crystal  symmetry  system  method  remark  result
α-oxygen (O)  -  uniaxially strained by +1% along [010]  r2SCAN+D3(BJ)  doubtful: a reported test of magnetic order or of stability may not show what is said of it  total magnetic moment per atom 1.00 μB per atom
AlB4NP4  R3m, no. 160  P = 20 GPa  HISS  -  DOS near E_F (about ±0.2 eV) 0.131 states/eV per atom